First-principles data

Task: estimate the HSE result for Y4Bi3Sb in Cmmm.
Answer: bulk modulus 60 GPa

Task: estimate the revTPSS result for Au2B2STe2Se in No. 5.
Answer: electron band mass 0.23 mₑ

Task: estimate the rev-vdW-DF2 result for AlSbSiSe in No. 156.
Answer: lowest optical-branch frequency at the BZ center (negative for an imaginary mode) 56.78 cm-1

Q: What does PET-MAD-S 1.6 (machine-learned potential) give for AgNa2BiBr6 in No. 146?
A: The lowest optical-branch frequency at the BZ center (negative for an imaginary mode) is 41.45 cm-1.

Q: What does GGA-PBEsol give for Ti3NbRu4 in No. 47?
A: The θD from the mean sound velocity is 468.7 K.

Task: estimate the r²SCAN result for La2CuO2 in No. 139 (in the La2ZnO2 lattice) (remark: doubtful).
Answer: phonon contribution to the basal-plane electrical resistivity at 300 K 47.11 μΩ-cm and electron mean free path (EMFP) at 300 K 4.623 nm

Q: What does BEEF-vdW give for Mo3Ru2Cu3 in P-4m2?
A: The electronic DOS in a window of about ±0.2 eV centered on the Fermi energy is 0.833 states/eV per atom.

Q: What does HSE give for Ag2GeTe2S in No. 36?
A: The hole effective mass (harmonic mean over directions) is 0.784 mₑ and the alloy formation enthalpy from the Cmc21 parent compounds Ag2GeS3 and Ag2GeTe3 is 35.15 meV/atom.